Calculated properties

[r2SCAN+rVV10] α-quartz SiO2(0001) with 9.7 geminal silanols per nm², band of the Si-O stretch of O bonded to Hf and Si (mixed with the Hf-O stretch of O bonded to Hf and Si; one mode per cell) at the reacting site after the step O-H* + HfCl4 → O-HfCl3* + HCl, 1.4 nm² cell (remark: the product may have lower forms): average length of the bonds undergoing the stretching vibration = 1.610 angstrom, axial component of the bond's Cartesian interatomic force constant = 25.6 eV/Å², participation of the named motion in the band = 66 %
[PBEsol] Ru(0001), with a quarter layer of O in hcp hollows (2×2), band of the symmetric Ru-F stretch of F bonded to two Ru (one mode per cell) at the reacting site after the step WF6 → WF5* + F*, 1.0 nm² cell (remark: the product may have lower forms): average length of the bonds undergoing the stretching vibration = 2.136 angstrom
[PBEsol] hydroxyl-covered monoclinic HfO2(001) with 7.6 bridged OH groups per nm², band of the O-H stretch of hydrogen-bonded OH bonded to two Hf (the lower in wavenumber of 2 such; one mode per cell) at the reacting site after the step O-H* + MoO2Cl2 → O-MoO2Cl* + HCl, 1.1 nm² surface cell (remark: the product may have lower forms): average length of the bonds undergoing the stretching vibration = 1.034 angstrom
[PBEsol] amorphous Si3N4 with 4.3 NH2 and 4.3 NH per nm², band of the antisymmetric Si-C stretch of CH3 bonded to Si (mixed with the antisymmetric Si-N stretch of N bonded to three Si; the higher in wavenumber of 2 such; one mode per cell) at the reacting site after the step N-H* + SiMe3(NMe2) → N-SiMe3* + HNMe2, 1.2 nm² cell (remark: one small patch, and a learned potential made the glass; the product may have lower forms): average length of the bonds undergoing the stretching vibration = 1.878 angstrom
[r2SCAN+rVV10] otherwise H-covered Si(110), band of the symmetric B-H stretch of BH2 bonded to Ge (one mode per cell) at the reacting site after the step BH3(g) → BH2* + H* (at two bonded surface atoms (bare Ge and bare Ge)), 1.3 nm² cell (remark: the product may have lower forms): average length of the bonds undergoing the stretching vibration = 1.192 angstrom, axial component of the bond's Cartesian interatomic force constant = 22.5 eV/Å²
[PBEsol] hydroxylated alpha-Al2O3 (0001) carrying 15.3 × 10¹⁴ bridging OH/cm², band of the O-H stretch of hydrogen-bonded OH bonded to two Al and Zn (the lower in wavenumber of 2 such; one mode per cell) at the reacting site after the step O-SiMe3* + ZnEt2 → O-ZnEt* + SiMe3Et (earlier: SiMe3(NMe2) binds at O-H and loses NMe2 as HNMe2), 1.4 nm² surface cell (remark: another conformer than in r2SCAN+rVV10; the product may have lower forms): average length of the bonds undergoing the stretching vibration = 0.993 angstrom
[PBEsol] a-InGaZnO4 terminated by OH at an areal density of 6.9 nm⁻², band of the Al-Cl stretch of Cl bonded to Al (one mode per cell) at the reacting site before the step O-AlCl2* + H2O → O-AlCl(OH)* + HCl (earlier: AlCl3 monomer binds at O-H and loses Cl as HCl), 1.2 nm² surface cell (remark: one small patch, and a learned potential made the glass): average length of the bonds undergoing the stretching vibration = 2.103 angstrom
[rev-vdW-DF2] pristine Mo(110), band of the antisymmetric Mo-O stretch of O bonded to C and three Mo (one mode per cell) at the reacting site before the step OMe* → H2C=O* + H* (earlier: OMe is adsorbed alone), 1.1 nm² surface cell: average length of the bonds undergoing the stretching vibration = 2.218 angstrom